We ran r2SCAN+rVV10 on Ru(0001) (P6$_3$/mmc) on PaN(111) (Fm$\bar{3}$m) and found that its ideal work of separation (W$_{sep}$) is 5.10 J/m^2, its d$_{min}$ (film–substrate) is 2.51 Å and its V$_{CPD}$ is 1.96 eV.
We ran r2SCAN+rVV10 on BeSe(110) (F$\bar{4}$3m) on CaWO$_4$(001) (I4$_1$/a), fit 2 and found that its ideal work of separation (W$_{sep}$) is 0.472 J/m^2, its d$_{min}$ (film–substrate) is 1.58 Å and its interface dipole is 1.37 eV.
We ran r2SCAN+rVV10 on BaB$_2$O$_4$(11$\bar{2}$0) (R3c) on Ga$_2$O$_3$(100) (C2/m) and found that its ideal work of separation (W$_{sep}$) is 0.710 J/m^2, its d$_{min}$ (film–substrate) is 1.90 Å and its interface dipole is -1.31 eV.
We ran r2SCAN+rVV10 on P63/mmc Ta4AlC3(0001) on P21/c La2Si2O7(011) (remark: this method failed a lab check: work of separation) and found that its ideal work of separation (W$_{sep}$) is 0.896 J/m^2.
When F-43m InAs(110) on F-43m AlAs(100) is calculated with r2SCAN+rVV10, the ideal work of separation (W$_{sep}$) is 1.07 J/m^2, the d$_{min}$ (film–substrate) is 2.42 Å and the interface dipole is -0.929 eV.
When Sb$_2$Se$_3$(101) (Pnma) on GaP(110) (F$\bar{4}$3m), fit 2 is calculated with r2SCAN+rVV10, the ideal work of separation (W$_{sep}$) is 0.353 J/m^2, the d$_{min}$ (film–substrate) is 2.63 Å and the interface dipole is -0.434 eV.
We ran r2SCAN+rVV10 on TiSb$_2$(101) (I4/mcm) on AgInO$_2$(01$\bar{1}$2) (R$\bar{3}$m) (remark: this method failed a lab check: work of separation) and found that its ideal work of separation (W$_{sep}$) is 1.19 J/m^2.
When AlN(11$\bar{2}$0) (P6$_3$mc) on CuInSe$_2$(101) (I$\bar{4}$2d) is calculated with r2SCAN+rVV10, the ideal work of separation (W$_{sep}$) is 0.742 J/m^2, the d$_{min}$ (film–substrate) is 2.21 Å and the interface dipole is -0.410 eV.
We ran r2SCAN+rVV10 on Fdd2 Ag2O3(010) on F-43m AlP(100) and found that its ideal work of separation (W$_{sep}$) is 7.49 J/m^2, its d$_{min}$ (film–substrate) is 1.55 Å and its interface dipole is -0.466 eV.
When Pd$_3$Sn(110) (Pm$\bar{3}$m) on NiSi(001) (Pnma) is calculated with r2SCAN+rVV10, the ideal work of separation (W$_{sep}$) is 3.69 J/m^2, the d$_{min}$ (film–substrate) is 2.34 Å and the V$_{CPD}$ is -0.275 eV.
We ran r2SCAN+rVV10 on NiSi(001) (Pnma) on Ca$_4$P$_2$O(001) (I4/mmm) (remark: this method failed a lab check: work of separation) and found that its ideal work of separation (W$_{sep}$) is 1.48 J/m^2.
When AlInP$_2$(112) (P$\bar{4}$m2) [zincblende (110)] on MoSe$_2$(0001) (P6$_3$/mmc) is calculated with r2SCAN+rVV10, the ideal work of separation (W$_{sep}$) is 0.272 J/m^2, the d$_{min}$ (film–substrate) is 3.37 Å and the interface dipole is 0.0679 eV.